zinc-blende SiGe (F-43m), vacancy of Si, an ordered alloy, charge -3, spin 1/2, about C2v symmetry, nucleus: Ge with 3 Si at 2.43 to 2.47 Å, with the most spin, mean of 2 alike
functional: hybrid DFT (HSE06)
remark: the isotropic part lacks core polarization
smallest-magnitude principal value of the ⁷³Ge hyperfine tensor: -198 MHz
⁷³Ge hyperfine principal value A<sub>2</sub> (ordered by magnitude): -200 MHz
largest-magnitude principal value of the ⁷³Ge hyperfine tensor: -223 MHz

diamond cubic Si (Fd-3m), Ge on Si's site next to interstitial H, charge 0, spin 1/2, about C3v symmetry, nucleus: Ge with 1 H at 1.71 Å and 3 Si at 2.36 Å, part of the defect and with the most spin
functional: hybrid DFT (HSE06)
remark: this charge is never the stable one; probably depends on the cell's size; the isotropic part lacks core polarization
smallest-magnitude principal value of the ⁷³Ge hyperfine tensor: -26.1 MHz
⁷³Ge hyperfine principal value A<sub>2</sub> (ordered by magnitude): -26.1 MHz
largest-magnitude principal value of the ⁷³Ge hyperfine tensor: -57.5 MHz

diamond-cubic Ge (Fd-3m), interstitial Ge, at the measured lattice, charge +1, spin 1/2, about Cs symmetry, nucleus: Ge with 4 Ge at 2.41 to 2.55 Å, part of the defect and with the most spin
functional: hybrid DFT (HSE06)
remark: this charge is never the stable one; the isotropic part lacks core polarization
smallest-magnitude principal value of the ⁷³Ge hyperfine tensor: -54.9 MHz
⁷³Ge hyperfine principal value A<sub>2</sub> (ordered by magnitude): -56.5 MHz
largest-magnitude principal value of the ⁷³Ge hyperfine tensor: -117 MHz

alpha-quartz SiO<sub>2</sub>, F-on-O substitution next to a Ge-on-Si substitution, charge 0, spin 1/2, about C1 symmetry, nucleus: Ge with 3 O at 1.75 to 1.77 Å, part of the defect and with the most spin
functional: hybrid DFT (HSE06)
remark: the isotropic part lacks core polarization
smallest-magnitude principal value of the ⁷³Ge hyperfine tensor: -692 MHz
⁷³Ge hyperfine principal value A<sub>2</sub> (ordered by magnitude): -692 MHz
largest-magnitude principal value of the ⁷³Ge hyperfine tensor: -758 MHz